Simulation summary

- YTaCl8 (P2): r2SCAN calculated band gap 2.27 eV
- TiWTaC3 (I4mm), Zr_{Ta} center, 1/5 substitution: PBE+rVV10L (remark: doubtful: it includes the strain energy of another functional's geometry) substitution energy -0.28 eV